Simulation summary

| compound | space group | theory | result |
|---|---|---|---|
| monoclinic AgAu₃InGa | P2₁/m | r2SCAN | 4d orbital population per Ag atom (occupied states) 9.8; occupied Ag 4d band center relative to the Fermi level -5.19 eV; 5d orbital population per Au atom (occupied states) 9.7; occupied Au 5d band center relative to the Fermi level -4.83 eV; 5s orbital population per In atom (occupied states) 1.4; occupied In 5s band center relative to the Fermi level -5.82 eV |
| orthorhombic Y₃TaN₄ | Cmmm | r2SCAN | 4d orbital population per Y atom (occupied states) 1.6; occupied Y 4d band center relative to the Fermi level -3.96 eV; 5d orbital population per Ta atom (occupied states) 3.0; occupied Ta 5d band center relative to the Fermi level -4.32 eV; 2p orbital population per N atom (occupied states) 4.1; occupied N 2p band center relative to the Fermi level -4.40 eV |
| tetragonal Mn₈Ru | I4/mmm | r2SCAN | 3d orbital population per Mn atom (occupied states) 5.6; occupied Mn 3d band center relative to the Fermi level -3.12 eV; 4d orbital population per Ru atom (occupied states) 7.6; occupied Ru 4d band center relative to the Fermi level -2.59 eV |
| YCu3(OH)6Cl3 | P-3m1 | r2SCAN+U | 1s orbital population per H atom (occupied states) 0.3; hydrogen 1s band centre (filled states only, valence band top at zero) -6.04 eV; 3p orbital population per Cl atom (occupied states) 5.7; chlorine 3p band centre (filled states only, valence band top at zero) -1.01 eV |
| monoclinic C₁₅H₁₁NO₂ | P2₁ | r2SCAN+rVV10 | 2p orbital population per N atom (occupied states) 3.3; nitrogen 2p band centre (filled states only, valence band top at zero) -5.47 eV |
| HfZrGe4 | Amm2 | r2SCAN | 4p orbital population per Ge atom (occupied states) 2.7; occupied Ge 4p band center relative to the Fermi level -3.97 eV |
| tetragonal Mg₂IrBi | P4/mmm | r2SCAN | 5d orbital population per Ir atom (occupied states) 8.7; occupied Ir 5d band center relative to the Fermi level -2.04 eV; 6s orbital population per Bi atom (occupied states) 1.9; occupied Bi 6s band center relative to the Fermi level -11.03 eV; 6p orbital population per Bi atom (occupied states) 3.7; occupied Bi 6p band center relative to the Fermi level -3.05 eV |
| monoclinic C₁₄H₁₀N₂O₄W | C2/c | r2SCAN+rVV10 | 2p orbital population per C atom (occupied states) 2.5; carbon 2p band centre (filled states only, valence band top at zero) -5.72 eV; 2p orbital population per O atom (occupied states) 4.5; oxygen 2p band centre (filled states only, valence band top at zero) -6.47 eV |
| C16H14N2O4Pb | C2/c | r2SCAN+rVV10 | 2p orbital population per N atom (occupied states) 3.5; nitrogen 2p band centre (filled states only, valence band top at zero) -4.81 eV; 1s orbital population per H atom (occupied states) 0.7; hydrogen 1s band centre (filled states only, valence band top at zero) -5.80 eV; 6s orbital population per Pb atom (occupied states) 1.9; lead 6s band centre (filled states only, valence band top at zero) -5.17 eV |
| trigonal TiCr₃Al₂C₂ | P3m1 | r2SCAN | 2p orbital population per C atom (occupied states) 3.2; occupied C 2p band center relative to the Fermi level -4.64 eV |
| tetragonal AgZn₂F₆ | P4₂/mnm | r2SCAN | 4d orbital population per Ag atom (occupied states) 9.3; silver 4d band centre (filled states only, valence band top at zero) -2.37 eV; 3d orbital population per Zn atom (occupied states) 9.9; zinc 3d band centre (filled states only, valence band top at zero) -3.66 eV; 2p orbital population per F atom (occupied states) 5.7; fluorine 2p band centre (filled states only, valence band top at zero) -3.42 eV |
| Ba4LaSe5 | I4/mmm | r2SCAN+rVV10 | 5p orbital population per Ba atom (occupied states) 6.0; occupied Ba 5p band center relative to the Fermi level -14.24 eV; 5d orbital population per La atom (occupied states) 2.0; 4f orbital population per La atom (occupied states) 0.2; occupied La 4f band center relative to the Fermi level -2.69 eV; 4p orbital population per Se atom (occupied states) 5.3 |